First-principles data

TPSS run on tin disulfide, two-dimensional structure finished: CBM effective mass = 0.38 m₀
PBE+D3(BJ) run on monoclinic W4Se7S [Cm] (remark: doubtful) finished: CBM effective mass = 0.46 m₀
GGA-PBEsol run on Li2TaNbO6 [R3], -2% biaxial strain in the (0001) plane (remark: doubtful) finished: CBM effective mass = 1.25 m₀
WC run on orthorhombic Zn5S3SeTe [Imm2], -1.5% isotropic strain within the (001) plane finished: CBM effective mass = 0.14 m₀
DFT-LDA run on trigonal rubidium hexafluorostannate [P-3] finished: CBM effective mass = 0.61 m₀
AM05 run on monoclinic Ge3Si13 [Cm] (remark: doubtful) finished: CBM effective mass = 0.29 m₀
GGA-PBEsol run on paraelectric lithium tantalate, pressurized to 12 GPa finished: CBM effective mass = 0.66 m₀
GGA-PBE run on Mg2LaTe3F [P-6m2] finished: CBM effective mass = 0.36 m₀
PBE+D3(BJ) run on monoclinic SnZnO2 [P21/m] finished: CBM effective mass = 0.40 m₀
GGA-PBE run on monoclinic YSc2In3N6 [C2/m], +1.5% biaxial (010) strain at constant perpendicular cell length finished: CBM effective mass = 0.20 m₀
LAK run on trigonal yttrium oxyselenide [P-3m1], +2% strain along [0001], no Poisson relaxation finished: CBM effective mass = 0.67 m₀
rev-vdW-DF2 run on zincblende gallium nitride, +3% isotropic strain within the (110) plane finished: CBM effective mass = 0.10 m₀; vs experiment: unstrained GaN (zincblende, F-43m): electron mass 0.15 m_e (band edge)